First-principles data

HSE06 predicts that Te substituting for S (next to 2 S) in KTlS3 [Cc] (1 in 18) (remark: doubtful: it includes the strain energy of another functional's geometry) has a substitution energy of -0.02 eV.
SCAN+rVV10 predicts that As replacing Sb (next to 3 Al and 1 Ga) in orthorhombic ordered Ga0.625Al0.375Sb [Cmm2, no. 35] (1 of 16 replaced) (remark: doubtful: it includes the strain energy of another functional's geometry) has a substitution energy of -0.52 eV.
HSE06+D3(BJ) gives P replacing Se in monoclinic Ta3ReS6Se2 [Cm, no. 8] (1 of 4 replaced) (remark: doubtful: the cell isn't fully relaxed) a substitution energy of 1.57 eV.
PET-OMat-S+D3(BJ) (machine-learned potential) gives Sb replacing Zn in stannite Cu2ZnGeSe4 (1 of 4 replaced) a substitution energy of 2.26 eV.
PBEsol gives As replacing Te (6-fold site) in orthorhombic BaYCuTe3 [Cmcm, no. 63] (1 of 18 replaced) (remark: doubtful) a substitution energy of 1.21 eV.
PBEsol gives Mn replacing Ti in hexagonal ordered Zr0.5Ti0.5As [P63mc, no. 186] (1 of 8 replaced) a substitution energy of 2.21 eV.
PBEsol gives Zn replacing Fe (next to 2 Fe and 10 Mn) in orthorhombic Mn13Fe3 [Amm2, no. 38] (1 of 6 replaced) (remark: doubtful: two programs disagree under PBEsol) a substitution energy of 0.48 eV.
r2SCAN gives Zn substituting for Si in CaNi3Si2 [P6/mmm] (1 in 12) a substitution energy of 0.81 eV.